Computed values

α-cristobalite SiO₂(101) surface with 4.9 single silanol groups/nm², reaction O-Zr(NEtMe)2(OH)* + H2O → O-Zr(NEtMe)(OH)2* + HNEtMe (co-reactant's ligand exchange; following O-H* + Zr(NEtMe)4 → O-Zr(NEtMe)3* + HNEtMe and then O-Zr(NEtMe)3* + H2O → O-Zr(NEtMe)2(OH)* + HNEtMe; the grafted Zr is bonded to one O and one OH of the surface), simulation cell of area 1.63 nm² / HSE06-D3(BJ)//r2SCAN+rVV10 with a ωB97M-V cluster correction (remark: not checked against measurements) / reactant Ead (negative for exothermic adsorption): -0.81 eV / reaction energy from separated reactants to separated products: -0.76 eV / reaction energy ΔE from non-interacting reactants to adsorbed products, desorption not included: -1.63 eV / ΔE_des (gaseous product): 0.87 eV